When the hafnium–vacancy complex (Hf_Al–Va_Al) in wurtzite aluminum nitride (space group #186) (charge -1, spin 1/2, about C1 symmetry, nucleus: N with 4 Al at 1.89 to 1.90 Å, 2.89 Å from the atom with the most spin) is calculated with PBEsol on HSE06 geometries, the ¹⁴N isotropic hyperfine coupling constant is 3.29 MHz, the dipolar hyperfine coupling T of ¹⁴N (A∥ = A_iso + 2T) is 2.16 MHz, the ¹⁴N quadrupole coupling constant e²qQ/h is -0.07 MHz and the Voronoi spin population of the atom is 0.040 electrons.